According to r2SCAN+D4, the (100) surface of SrAu2ZnGa in I-4m2 (6.4 Å film) has a surface energy of 1.01 J/m^2.

According to DFT-HSE06, the Cd_In defect (site 2 of 4) in In4N3P in P3m1, No. 156 (1 out of 16) has a N(E) within ~0.4 eV of EF of 0.064 states/eV per atom.

According to DFT-HSE06, potassium tetrafluoromanganate(III) (KMnF4) in P21/c, No. 14 has a smallest interatomic separation of 1.810 angstrom.

According to r2SCAN+rVV10, the (110) surface of TiNiCuAl in F-43m (10.4 Å film) has a N(E) within ~0.2 eV of EF of 0.584 states/eV per atom.

According to DFT-PBEsol, a (11-20) slab of AuLaSi in P-6m2, No. 187 (8.6 Å thick film) has a N(E) within ~0.2 eV of EF of 0.662 states/eV per atom.

At the DFT-r2SCAN level, the Sb_Te defect (5-fold site) in RbCsTe3 in Cc, No. 9 (1 out of 18) shows a calculated maximum gap around the Fermi energy of 0.395 eV and a calculated E_LUMO − E_HOMO of 0.395 eV.

At the DFT-r2SCAN level, a (010) slab of Ag5Pd6Mg in Cmmm, No. 65 (6.0 Å thick film) shows an average distance from each atom to its closest neighbor of 2.742 angstrom, a film thickness (nucleus to nucleus) of 4.245 angstrom and a smallest interatomic separation of 2.683 angstrom.

At the DFT (LDA) level, Ca4TiN4 in P-1 shows a calculated maximum gap around the Fermi energy of 1.520 eV and a calculated E_LUMO − E_HOMO of 1.520 eV.

According to PBEsol+DMFT, the Sc_Ca defect (site 1 of 2) in MnCa3N4 in Pmn21, No. 31 (1 out of 12) has a largest persistent d-electron local moment in the paramagnet of 1.706 μB and an instantaneous d-shell moment (maximum over sites) of 2.301 μB.

According to HSEsol, a (11-20) slab of Sn2In2AuSb in R-3m, No. 166 (5.4 Å thick film) (remark: doubtful) has a N(E) within ~0.2 eV of EF of 0.494 states/eV per atom.

According to rigid-ion Morse (force field), MgZnTi2O6 in R3 has a θD from elastic constants of 626.4 K.

At the r2SCAN+D3(BJ) level, PtZr2S6 in C2/m, No. 12 shows a volume per atom of 21.8 Å3/atom.

According to OFR2, a vanadium-for-Ti substitution (next to 5 C and 1 N) in HfTiCN in P4mm, No. 99 (1 out of 12) has a N(E) within ~0.4 eV of EF of 0.305 states/eV per atom.

At the r2SCAN+SOC level, the Ag_Al defect in D03 AlCu3 (1 out of 8) shows a N(E) within ~0.4 eV of EF of 0.261 states/eV per atom.

According to HISS, a free-standing 2D crystal of AsS2 in C2, No. 5 (3L) has a me* of 0.71 m0.

According to HISS, a (100) slab of ZnBeGe2As4 in I-42m, No. 121 (13.8 Å thick film) has a CBM depth below vacuum of 4.54 eV.

According to DFT-r2SCAN, the (110) surface of Fe2Pt3Ni in P4/mmm (5.7 Å film) has an average distance from each atom to its closest neighbor of 2.605 angstrom, a film thickness (nucleus to nucleus) of 3.808 angstrom and a smallest interatomic separation of 2.558 angstrom.

According to DFT-HSE06, the neutral Mo_Te defect in ordered W0.75Mo0.25Se1.5Te0.5 in Imm2, No. 44 (relative to the pure elements, supercell of 24 atoms) (remark: doubtful: it includes the strain energy of another functional's geometry) has a formation energy E_f of 4.30 eV.

Experimentally, TiO2 (rutile, P42/mnm) has a mean surface energy of 2.2 J/m² (calorimetry). At the DFT-PBEsol level, a (001) slab of titanium dioxide (TiO2) in Pnma, No. 62 (9.0 Å thick film) shows a surface energy of 0.79 J/m^2.

Experiment gives Ta3Al (phase not stated) a formation enthalpy of -37.2 kJ/mol (298 K, Knudsen effusion mass spectrometry). According to SevenNet-l3i5 (machine-learned potential), Ta3Al in Cmcm has a ΔHf of -0.12 eV atom⁻¹.

According to vdW-DF2, a free-standing 2D crystal of ordered GaSe0.5S0.5 in Imm2, No. 44 (2L) has a CBM depth below vacuum of 4.02 eV.

According to DFT-PBEsol, a neutral Mo vacancy (site 4 of 6) in ZrTaMo14 in Cmmm (32-atom cell, from the pure elements) has a formation energy E_f of 3.30 eV.

At the DFT (LDA) level, the In_Sn defect in Hg3SnS4 in I-42m, No. 121 (1 out of 4) shows an energy of substitution of -0.72 eV.

At the sX-LDA level, TaKN2 in I-42d, No. 122 shows a me* of 0.51 m0.